First-principles data

PBE+D4 run on rhombohedral InGa₃C₆N₁₂ (R3, no. 146) finished: effective mass of electrons = 0.94 m0
rev-vdW-DF2 run on MoO3-II (P21/m) finished: effective mass of electrons = 0.96 m0
PBE+D3 run on GaAl3As2SbP (Pm) (remark: doubtful) finished: effective mass of electrons = 0.19 m0
r2SCAN meta-GGA run on tetragonal HfGeSi₄N₈ (I-4, no. 82) finished: effective mass of electrons = 0.49 m0